First-principles data

We ran RPBE on r2SCAN geometries on W diffusion by exchange with a vacancy in AuAl$_{2}$ (purple gold) in Fm$\bar{3}$m, #225 (on the Al sublattice, in a pair with one Al vacancy) (remark: the same calculation in r2SCAN missed its lab check) and found that its diffusion activation energy at constant vacancy concentration is 1.18 eV.
When the first transition state in the aqueous cleavage of the Ge-Ge bond of GeH2(GeH3)-GeH3 (a cluster model of germanium) by OH⁻ (no further explicit waters, etchant at 1 mol/L, associative path; at this point: Ge-O forms) is calculated with ωB97M-V/SMD//B3LYP-D4, the Ge-Ge WBO (bond to leaving group) is 0.96, the intrinsic atomic orbital partial charge on the central germanium atom is 0.36 e, the IAO atomic charge on the departing Ge atom is 0.25 e and the forming-bond Ge–O Wiberg index is 0.28.